{"compound": "wolframite-type ScTaO4", "system": "no spin", "method": "r2SCAN+U", "bulk modulus [GPa]": 190}
{"compound": "orthorhombic LiAl3GeSb2", "space_group": "No. 44", "method": "r²SCAN", "electronic permittivity by r2SCAN": 11.57}
{"compound": "TaReN2", "space_group": "P-6m2", "method": "PBEsol", "density [g/cm³]": 15.99, "energy above competing phases [meV/atom]": 487, "states at Fermi level [per eV per atom]": 0.56}
{"compound": "cubic TiMo2Al", "space_group": "No. 225", "method": "r²SCAN", "density [g/cm³]": 7.19, "cohesive energy [eV/atom]": 4.86, "states at Fermi level [per eV per atom]": 1.434}